First-principles data

Q: What does r2SCAN+rVV10 give for a neutral Fe vacancy (next to 4 Fe, 6 Ni and 2 Pt) in Fe6PtNi5 (space group Cmmm) (36-atom cell)?
A: The density of states within about 0.4 eV of the Fermi level is 0.628 states/eV per atom, the spin polarisation near the Fermi level is -55.49 %, the net spin moment of the cell is 61.13 μB and the largest spin moment on one atom is 3.144 μB.

Q: What does DFT (PBEsol) give for a neutral native gallium interstitial ($\mathrm{Ga_{i}}$) in AlGa$_{5}$Y (space group No. 123) (28-atom simulation cell)?
A: The density of states within about 0.4 eV of the Fermi level is 0.384 states/eV per atom.